First-principles data

Compound, Space group, System, Method, Density of electronic states g(E) within roughly 0.2 eV on either side of the Fermi level [states/eV per atom]
NiAgCu2(100) surface, I-4m2, 7.4 Å slab, PBEsol, 0.624
WMo2(001) surface, Cmcm, 11.1 Å slab, PBEsol, 0.751